DFT results

1. SiTe3 (No. 62): r²SCAN+rVV10 DOS at EF with SOC 0.06 per eV per atom
2. YNiAl2 (No. 65): r2SCAN meta-GGA plasma energy ħω_p 5.02 eV, RMS Fermi velocity 5.29 ×10⁵ m/s, electrical resistivity times electron MFP 11.0 ×10⁻¹⁶ Ω m², ωp,min 2.74 eV, maximum plasma frequency 6.47 eV, figure of merit ρλ along the optimal transport axis 6.60 ×10⁻¹⁶ Ω m²
3. Rb2BaZn2S4 (No. 12): r²SCAN+rVV10 S 3p orbital occupancy per atom 5.3, S 3p-band center vs. VBM (occupied states) -1.65 eV
4. CrMnCoGe (No. 216): r2SCAN meta-GGA imaginary part of the interband dielectric function at 0.5 eV 5.8, imaginary part of the interband dielectric function at 0.75 eV 22, imaginary part of the interband dielectric function at 1 eV 37, imaginary part of the interband dielectric function at 1.25 eV 34, imaginary part of the interband dielectric function at 1.5 eV 25, imaginary part of the interband dielectric function at 2 eV 28